First-principles data

W replacing a host Nb atom at the 180° domain wall lying in the (11-20) plane of ferroelectric LiNbO3 (R3c) (the Y wall, charge +1, defect at (0.5, 0.5, 0.5) of the non-polar parent's rhombohedral cell, one defect per 82 Å² of wall) was studied in r2SCAN+rVV10 (remark: not checked against measurements; uncorrected for its images' field, which can attract the wall), where its barrier to the wall stepping through the defect in the more favourable direction equals 0.207 eV, its activation energy for the domain wall to step through the defect (harder direction) equals 0.207 eV, its highest overall energy barrier for domain-wall motion past the defect in the easier direction equals 0.286 eV and its highest overall energy barrier for domain-wall motion past the defect in the harder direction equals 0.286 eV. Within ωB97M-V//PBE0-D3(BJ), the gas-phase reaction SnMe(OMe)3 → SnMe(OMe)2 + OMe (remark: not checked against measurements) is found to have a BDE at 298 K of 319.2 kJ/mol, a Gibbs free energy change of the reaction at 298 K and 1 bar of 263 kJ/mol, a Gibbs free energy change of the reaction at 500 K and 1 bar of 223 kJ/mol and a Gibbs free energy change of the reaction at 700 K and 1 bar of 185 kJ/mol. V_O near the SiO2/Si0.75Ge0.25(001) interface, Si0.75Ge0.25 strained to Si (0.1 Å into the amorphous SiO2 from interface 1, total charge 0, reaction: Si-Si + HF → Si-F + H-Si) was studied in r2SCAN + transition-state theory with a kT/h prefactor (remark: one path at one site in one model; not checked against measurements), where its decadic logarithm of the forward rate constant in 1/s, corrected for zero-point energy, at 125 °C equals -5.3, its decadic logarithm of the forward rate constant in 1/s, corrected for zero-point energy, at 400 °C equals 2.4, its decadic logarithm of the ZPVE-corrected rate constant of the reverse reaction in s⁻¹ at 125 °C equals -22.5 and its decadic logarithm of the ZPVE-corrected rate constant of the reverse reaction in s⁻¹ at 400 °C equals -7.8. Within r2SCAN+rVV10, an inhibitor layer of pivalic acid (bound by tBuCOOH → C5H9O2* + ½ H2) on bare Ru(0001) slab (1.57 nm² cell, 0.6 molecules per nm²) is found to have a workfunction of 4.69 eV. Within PBEsol on r2SCAN+rVV10 geometries, a freestanding (111)-oriented HfO2 thin film 5 cation layers thick, cut from the ferroelectric orthorhombic Pca2_1 phase (polar axis c, with 6 H2O taken up on each face per 45 Å² cell) (remark: not checked against measurements) is found to have an energy of the uncleaved crystal above the bulk monoclinic phase (space group P21/c) of 60.0 meV per cation. LaPdGa6 in P4/mmm, tetragonal (r2SCAN structure) was studied in r2SCAN with spin–orbit coupling + Boltzmann transport with a constant mean free path (remark: the same calculation in r2SCAN missed its lab check; so anisotropic that a polycrystal's value can lie far from the mean), where its apparent carrier conc. n_Hall at 295 K (from magnitude of avg. R_H) equals 0.919 ×10²² cm⁻³ and its Hall-effect mobility at 295 K per nm of carrier mean free path equals 3.82 cm²/Vs. Within LAK + Boltzmann transport with a constant mean free path, A15 Nb3Ga (r2SCAN structure) (remark: not checked against measurements; the lattice has imaginary phonons at 295 K in one or more functionals) is found to have a three-axis-averaged transverse orbital Δρ/ρ(0) at Bℓ = 100 T nm (ℓ the mean free path) of 3.1 %, a three-axis-averaged transverse orbital Δρ/ρ(0) at Bℓ = 1000 T nm (ℓ the mean free path) of 66 %, a longitudinal orbital MR ratio [ρ(B) − ρ(0)]/ρ(0) at Bℓ = 100 T nm, three-axis mean of 1.2 % and a longitudinal orbital MR ratio [ρ(B) − ρ(0)]/ρ(0) at Bℓ = 1000 T nm, three-axis mean of 11 %. Within ωB97M(2)//PBE0-D3(BJ), gaseous ScF (remark: a ground state's spin is unsure) is found to have an energy of the triplet relative to the singlet of 13.3 kJ/mol. Within RPBE//rev-vdW-DF2, the reaction of adsorbed TaF with adsorbed H to give adsorbed Ta and adsorbed HF on the Si-terminated (10-12) surface of TaSi2 (remark: only an estimate, as no saddle converged; the top lies below the separated reactants or products) is found to have an E_a relative to separately adsorbed reactants of 2.45 eV. Within scalar-relativistic ωB97M-V, an isolated pair of neutral Ar and K atoms (lowest electronic state found, relative to the separate atoms) (remark: not checked against measurements) is found to have an interatomic potential at 0.15 Å of 11832.2 eV, an interatomic potential at 0.2 Å of 6802.2 eV, an interatomic potential at 0.25 Å of 4359.7 eV, an interatomic potential at 0.3 Å of 2973.3 eV, an interatomic potential at 0.35 Å of 2047.0 eV and an interatomic potential at 0.4 Å of 1456.8 eV. SiH3(NEt2) adsorbed on bare α-Al2O3(0001) (coverage 0.73 per nm², intact) was studied in r2SCAN+rVV10 (remark: partly dissociated, with a bond stretched by over 18%; at best metastable, as a reacted form is lower in r2SCAN+rVV10), where its net charge of the adsorbed species by Bader partitioning equals 0.03 e and its E_vac(after adsorption) − E_vac(before adsorption) equals -0.37 eV. Within r2SCAN+rVV10, the reaction Hf(NMe2)4 → Hf(NMe2)3* + NMe2* (Hf(NMe2)4 = tetrakis(dimethylamido)hafnium) at a full inhibitor layer of (dimethylamino)trimethylsilane (bound by SiMe3(NMe2) → SiC5H14N* + ½ H2; 2.0 per nm²) on bare W(110) slab (1.48 nm² cell) (remark: not checked against measurements; an unconfirmed saddle; other bonds change too; the inhibitors move aside, over an unknown barrier) is found to have an energy of the transition state with respect to the separated reactants of 0.87 eV, an activation barrier relative to the adsorbed state of 1.57 eV and a TS energy on the inhibited surface relative to that on the uninhibited surface, each at its best site of 4.46 eV. Within r²SCAN, a Zn atom (bonded to 4 O; to 5 O without the defect; 2.50 Å from the defect) at an O vacancy (charge +2; the missing O was bonded to 1 Ga and 3 Zn; nearest metals Zn at 2.0 Å, Zn at 2.5 Å, Zn at 2.7 Å, Ga at 2.8 Å and Ga at 3.1 Å) in amorphous In-Ga-Zn oxide (In:Ga:Zn = 1:3:6) (remark: such values missed their lab check; a learned potential made the glass; includes a lasting rearrangement of the glass) is found to have a nuclear quadrupole coupling constant C_Q of ⁶⁷Zn of 36.3 MHz and a quadrupole asymmetry parameter η of 0.16. Within r²SCAN, an extra Ru atom in amorphous Ti47N33O20 (relaxed from the largest voids, mean over sites) (remark: a learned potential made the glass) is found to have a net Bader charge on Ru at the saddle point of the lowest-barrier jump of -0.16 e, a volume of the Bader basin of Ru at the easiest hop's saddle of 18.3 Å^3, an on-site magnetic moment of ruthenium at the saddle point of the lowest-activation-energy hop of 0.0 Bohr magnetons and a first-neighbor distance of Ru at the saddle of the hop with the lowest activation energy of 2.06 Å. An O atom (bonded to 1 In and 2 Ga; 3.32 Å from the defect) at interstitial H (charge -1; as a hydroxyl; nearest metals Ga at 2.5 Å, In at 2.6 Å, Ga at 2.7 Å, Ga at 3.0 Å and Ga at 3.1 Å) in amorphous In-Ga oxide (In:Ga = 1:5) was studied in r²SCAN (remark: such values missed their lab check; a learned potential made the glass; metals trap two of the electrons, and in HSE06 such forms are almost never as stable as charge +1), where its NQCC C_Q for ¹⁷O equals 4.42 MHz and its quadrupole asymmetry parameter η equals 0.82. Within r²SCAN, fluorite-type PtIn2 is found to have a lattice parameter a of 6.4052 Å. Measurements on it find a = 6.353 Å (fluorite). Within r2SCAN ΔSCF on r2SCAN+rVV10 geometries, a C atom (in C14H17Ru; bonded to 2 H and C, and to Ir of the surface) of the adsorbed product of the step Ru(EtCp)2 → C14H17Ru* + H* (Ru(EtCp)2 dissociates at a C-H bond of an ethyl's CH3) on bare Ir(111) (coverage 0.98 per nm²) (remark: its lab check passed, but had no case like this; the product may have lower forms) is found to have a C 1s binding energy (referenced to the Fermi level, calibrated to one measured line) of 283.11 eV. the gas-phase dissociative electron attachment e⁻ + PO2H → P(O)H + O⁻ was studied in ωB97M-V//ωB97X-D3(BJ) (remark: not checked against measurements), where its thermochemical threshold E_th(0 K) equals 4.25 eV. Within r2SCAN+rVV10, AlEt3 adsorbed on bare anatase TiO2(101) (coverage 0.86 per nm², reacted: split into AlC4H10 (on O and Ti) and C2H5 (on O), 1 Al-C bond opened) (remark: not checked against measurements; electrons probably enter the slab's conduction band, so it's sensitive to the cell and method; counts from the monomer, though the vapour can be largely dimers; other products may be lower) is found to have a reactive adsorption energy relative to the gas-phase molecule (negative = exothermic) of -2.50 eV. Within PBEsol on rescaled r2SCAN geometries, an isolated 0.75 nm thick (101) slab of CuAl2 in I4/mcm, tetragonal (12 atomic layers, both faces Al-terminated and cut 0.34 Å above the next Cu layer) (remark: not checked against measurements) is found to have an E − E_bulk per atom at 0 K of 0.314 eV atom⁻¹ and an excess energy per unit nominal surface area at 0 K of 1.31 J/m2. Within PBEsol on r2SCAN geometries, a single Ru interstitial in borosilicate glass containing four B per 15 Si atoms (charge -1, Fermi level at mid-gap, mean over cells' lowest sites) (remark: not checked against measurements; the glass is a bond-switching model) is found to have an E_sol vs. bulk Ru of 6.51 eV and a solution energy referenced to the isolated Ru atom of -1.26 eV. Within PBE0-D3(BJ)/SMD//B3LYP-D4, the aqueous Ge(SiH3)2(OH)-SiH3 + HF2⁻ reaction (Ge–Si cleavage, SiGe cluster model) (3 further explicit waters, etchant at 1 mol/L, direct path with no adduct) (remark: this method missed its lab check; the change with temperature is unreliable; a structure keeps a stray imaginary mode; ωB97M-V's barriers for Ge and SiGe are far above those from measured etch rates) is found to have a per-bond log10 TST rate (rate in s⁻¹) for 1 M etchant at T = 80 °C of -11.3. An O atom (bonded to 1 In, 1 Ga and 1 Zn at 1.81 to 2.21 Å) in glassy InGaZnO4 (defect-free, quenched sample 4) was studied in r²SCAN (remark: such values missed their lab check; a learned potential made the glass), where its NQCC C_Q for ¹⁷O equals 4.48 MHz and its quadrupole asymmetry parameter η equals 0.43. Within ωB97M-V/SMD//B3LYP-D4 with 12 explicit outer waters, [Ti(OH)4(H2O)2](aq) + C6H13NO4 ⇌ [Ti(C6H11NO4)(OH)2](aq) + 4 H2O (ligand, in any protonation state: bicinate) (remark: not checked against measurements, and ωB97M-V/SMD's mean absolute error on binding constants is 1.8 log units) is found to have a logarithm of the equilibrium constant (log_10 K) at 25 °C of 11.9 and a standard free energy of reaction (ΔG°_r, 25 °C) of -68.1 kJ/mol. Within rev-vdW-DF2, the reaction Al(N(CH3)2)2(EtCp)* → Al(N(CH3)2)(EtCp)* + N(CH3)2* on Al-terminated RuAl(100) (remark: this method puts whole depositions too far uphill) is found to have a ΔE of reaction with adsorbates at infinite separation of 0.60 eV. an intermediate in the gas-phase ligand-exchange reaction Rh(CH2CHCH2)3 + AlI3 → Rh(CH2CHCH2)2I + Al(CH2CHCH2)I2 (singlet, with both the old and the new bonds) was studied in PBE0-D3(BJ)//ωB97X-D3(BJ) (remark: not checked against measurements), where its H − H(separated reactants) at 298 K equals -102.2 kJ/mol. Within r2SCAN+rVV10, SiHMe3 adsorbed on hydroxylated hexagonal La2O3(0001), with 10.0 OH per nm² (coverage 0.83 per nm², intact) (remark: one of several forms of this termination; the surface is metastable, as it has a lower form) is found to have a shortest H-La bond length between adsorbate and surface of 2.98 Å. Within rev-vdW-DF2 on r2SCAN+rVV10 geometries, one Ga atom on free-standing monolayer 1T-PtSe2 with one Se vacancy in the upper face (remark: not checked against measurements; may not be converged; from below, a trap on the path costs more to leave; leaving the opening costs more) is found to have an activation energy for passing through the sheet from above, starting from the landing site of 1.53 eV and an E_b(bottom→top) through the sheet, referenced to the landing site of 0.48 eV. gaseous GaFI2 (name: fluorodiiodogallium) was studied in ωB97X-D3(BJ), where its distance between the gallium and fluorine atoms equals 1.746 Å, its centre-to-ligand Ga–I distance equals 2.428 Å, its θ(F–Ga–I) equals 117 deg and its iodine–gallium–iodine angle equals 125 deg. wurtzite AlN with Mg on 25% of the cation sites and Zr on 25% of the cation sites, with the dopants filling adjacent basal planes in turn (stress-free, Al24Mg12Zr12N48 cell) was studied in DFT-LDA (remark: the same calculation in r2SCAN+rVV10 missed its lab check), where its k_t² equals 11.2 %. An O atom (bonded to 1 In, 1 Ga and 2 Zn; 3.80 Å from the defect) at an O vacancy holding one H (charge -1; as H on metal; the missing O was bonded to 1 Ga and 2 Zn; nearest metals Zn at 1.6 Å, Zn at 1.9 Å, Ga at 2.0 Å, Zn at 2.9 Å and Ga at 3.3 Å) in amorphous 1:1:2 indium-gallium-zinc oxide was studied in r²SCAN (remark: such values missed their lab check; a learned potential made the glass; it may ionize in a larger cell; metals trap two of the electrons, and in HSE06 such forms are almost never as stable as charge +1), where its NQCC C_Q for ¹⁷O equals 3.73 MHz and its quadrupole asymmetry parameter η equals 0.42. substitutional Ni on the Mo site in freestanding 2H-MoSe2 monolayer was studied in HSE (remark: such values missed their lab check), where its (+/0) donor level above the valence band equals 0.29 eV, its (+/0) donor level below the conduction band equals 1.69 eV, its vacuum-aligned ε(+1/0) equals -5.44 eV, its (0/-) acceptor level above the valence band equals 1.21 eV, its (0/-) acceptor level below the conduction band equals 0.77 eV and its vacuum-aligned ε(0/-1) equals -4.51 eV.